compound	space group	system	theory	remark	result
La₃PtGe₃	No. 44	(001) slab	DFT-r2SCAN	on the first side of (001), C next to La, H to Ge and La	barrier to splitting gaseous CH4 in r2SCAN 1.014 eV; barrier to splitting adsorbed CH4 in r2SCAN 1.15 eV; transition-state energy for splitting CH4 in r2SCAN 1.01 eV; energy of CH4's fragments side by side in r2SCAN 0.49 eV
In₂BiAs	No. 122	(102) slab	DFT-r2SCAN	on (102), next to As and In	barrier to splitting gaseous H2 in r2SCAN 1.148 eV; energy of H2's fragments side by side in r2SCAN 0.16 eV; transition-state energy for splitting H2 in r2SCAN 1.15 eV
HfTa2Te6	C2/m	-	vdW-DF-cx	-	volume 26.7 Å³ per atom
CaYCu	No. 63	(010) slab	r2SCAN+rVV10	-	surface energy 0.52 J/m²